First-principles data

HSE06 gives a pair made of a magnesium substitutional on aluminum and a hydrogen interstitial defect in θ-aluminum(III) oxide (C2/m) (charge -1, spin 1/2, on the Al site with 6 O at a mean 1.93 Å, about C1 symmetry, nucleus: Al with 4 O at 1.77 to 1.79 Å and 1 H at 1.99 Å, 1.99 Å from the atom with the most spin) (remark: this charge is never the stable one; the sign means little, as η is near 1) a ²⁷Al quadrupolar coupling constant of 5.03 MHz and a quadrupolar asymmetry parameter ηQ of 0.98. DD-PBE0 on HSE06 geometries gives Ir on Al's site in wurtzite AlN (P63mc) (charge +1, spin 1/2, about C1 symmetry, nucleus: Al with 4 N at 1.88 to 1.89 Å, 3.23 Å from the atom with the most spin) a ²⁷Al quadrupolar coupling constant of 2.80 MHz and a Voronoi spin population of the atom of 0.013 electrons.